Computed values

## Ti3GaB8 (20-21) surface (No. 191)
r²SCAN results
work function: 4.42 eV

## NaCaNi2Ti8N12 (100) surface (No. 12)
r²SCAN results
work function: 4.24 eV

## Ta4C3 (001) surface (No. 91)
r²SCAN results
work function: 3.73 eV

## CrRu3Al2 (10-12) surface (No. 164)
r²SCAN results
work function: 4.76 eV